amorphous InGaZnO4 (cooled at 270 K/ps), O atom (bonded to 1 In, 1 Ga and 1 Zn at 1.92 to 2.08 Å), defect-free, quenched sample 2 / HSE06 on r2SCAN geometries (remark: such values missed their lab check; a learned potential made the glass) / quadrupole coupling C_Q of ¹⁷O -4.57 MHz
Zr single atom + V_S(top) in free-standing 1H-TaS2 monolayer, at the top of the penetration barrier / rev-vdW-DF2 / height above the sheet's mid-plane 1.44 Å / Bader charge of Zr 1.74 e / Hirshfeld moment of Zr 0.00 μB / net spin moment 0 μB / shortest Zr-S distance 2.48 Å / shortest Zr-Ta distance 2.83 Å
bcc tungsten (110) junction containing 7 fluorine atoms per square nanometre at the interface, listed in order from bottom to top, close-packed rows aligned in plane / r²SCAN (remark: an idealized interface) / mean Bader charge of the interlayer's F atoms -0.75 e / shortest F-W distance 2.05 Å
a shorted capacitor of wurtzite Ga0.67Sc0.33N (0001) between N-ended NbN(111) electrodes, 8 cation planes thick, ordered alloy with zigzag chains of the rarer cation, rock-salt NbN strained to fit the film, abrupt single-domain model / r2SCAN+rVV10 (remark: not checked against measurements; the electrode is strained by up to 6.2%; an electrode reconstructed) / out-of-plane electric field in the film (negative if it opposes the polarization) -2.9 MV/cm
amorphous SiO2 surface with an OH density of 4.1 nm⁻², reaction O-H* + Ru(acac)3 → O-Ru(acac)2* + Hacac (Ru(acac)3 = tris(acetylacetonato)ruthenium) at a full inhibitor layer of bis(dimethylamino)dimethylsilane (bound by SiMe2(NMe2)2 + H* → SiC4H12N* + C2H7N; 2.1 per nm²), less one molecule per cell,, 1.45 nm² periodic slab, gas held at 10 Pa / transition-state theory on HSE06-D3(BJ)//r2SCAN+rVV10 (remark: not checked against measurements; one patch of a glass that a learned potential made; the reference layer relaxed to a lower form; the slab has a lower form; with estimated vibrations) / Arrhenius activation energy of the reaction from the adsorbed state (250 °C) 1.31 eV / log10 of the rate constant of the reaction from the adsorbed state in s⁻¹ (250 °C) -2.0 / log10 of the reverse rate constant in s⁻¹ (250 °C) 7.1 / Arrhenius activation energy of desorption of the gaseous product (250 °C) 1.02 eV / log10 of the rate constant of desorption of the gaseous product in s⁻¹ (250 °C) 7.8 / log10 of the reaction probability per collision (250 °C) -9.6
Si, C–F complex (C_Si–F_i), charge 0, spin 1/2, about Cs symmetry, nucleus: Si with 4 Si at 2.33 to 2.36 Å, 3.47 Å from the atom with the most spin, mean of 2 alike / DD-PBE0 on HSE06 geometries (remark: this charge is never the stable one; probably depends on the cell's size) / net spin on the atom (in its Voronoi cell) 0.013 electrons
reaction Ru(C2H5)Cp(CO)2* + O* → Ru(CH3CH)Cp(CO)2* + OH* on Ru(0001) precovered with 7.5 O per nm², surface cell area 1.59 nm² / harmonic transition-state theory on RPBE//rev-vdW-DF2 (remark: an adsorbed state may be short-lived; may be too fast, as any rise to the separated fragments isn't counted) / log10 of the forward rate constant in s⁻¹ (200 °C, per site at unit coverages) 0.0 / log10 of the forward rate constant in s⁻¹ (300 °C, per site at unit coverages) 2.2 / log10 of the forward rate constant in s⁻¹ (400 °C, per site at unit coverages) 3.8
amorphous In-Ga-O with In:Ga = 1:1, O atom (neighbours Ga at 2.10 Å (which has 4 O), In at 2.13 Å (6 O), In at 2.28 Å (5 O), In at 2.29 Å (7 O); 3.08 Å from the defect) at an O vacancy (charge +1; the missing O was bonded to 1 In and 2 Ga; nearest metals Ga at 1.7 Å, Ga at 1.7 Å, In at 2.6 Å, In at 3.6 Å and In at 3.9 Å) / r²SCAN (remark: a learned potential made the glass; this form is never the stable one in HSE06) / net s spin on the atom (in its PAW sphere) 0.005 electrons / net p spin on the atom (in its PAW sphere) 0.053 electrons
(Sr, F) co-doped rutile TiO2 with 1 Sr replacing Ti and 2 F replacing O in 16 formula units, lowest-energy arrangement identified, zero stress, space group P1, ideal rutile cell setting with a ≤ b / DFT-LDA (remark: the same calculation in r2SCAN+rVV10 missed its lab check; the rutile cell can't hold a distortion that may lower it; the cell is polar, so this may be a frozen ferroelectric's response; undoped rutile TiO2 comes out much too soft) / soft-mode frequency along a 49 cm-1 / soft-mode frequency along b 49 cm-1 / soft-mode frequency along c 66 cm-1 / soft-mode share of the ionic permittivity along a 0.42 / soft-mode share of the ionic permittivity along b 0.41 / soft-mode share of the ionic permittivity along c 0.45
unsupported (110) nanosheet comprising 8 cationic layers of m-HfO2 (P21/c), adsorbate density 1 HF/38 Å² on each face / PBEsol on r2SCAN+rVV10 geometries (remark: not checked against measurements) / surface energy (mean of both faces, relative to the crystal and free HF at 0 K) 0.53 J/m² / energy relative to the bulk monoclinic (P21/c) phase and free HF at 0 K 155.2 meV per cation / energy change from the bare film (per HF taken up, negative if favorable) -2.375 eV
isolated neutral Te–Lu atom pair, ΔE = E_pair − ΣE_atom, lowest electronic state identified / scalar-relativistic CCSD(T) (remark: not checked against measurements) / interaction energy (1.2 Å apart) 123.6 eV / interaction energy (1.3 Å apart) 82.51 eV / interaction energy (1.4 Å apart) 55.23 eV / interaction energy (1.5 Å apart) 37.26 eV / interaction energy (1.6 Å apart) 24.82 eV / interaction energy (1.8 Å apart) 9.584 eV
PtLuGe (Pnma, orthorhombic), r2SCAN-relaxed structure, b < a < c / r2SCAN with spin–orbit coupling + Boltzmann transport with a constant mean free path (remark: not checked against measurements) / transverse orbital magnetoresistance Δρ/ρ (averaged over three axes, with field times mean free path at 100 T nm) 3.1 % / transverse orbital magnetoresistance Δρ/ρ (averaged over three axes, with field times mean free path at 1000 T nm) 74 % / longitudinal orbital magnetoresistance Δρ/ρ (averaged over three axes, with field times mean free path at 100 T nm) 1.2 % / longitudinal orbital magnetoresistance Δρ/ρ (averaged over three axes, with field times mean free path at 1000 T nm) 19 %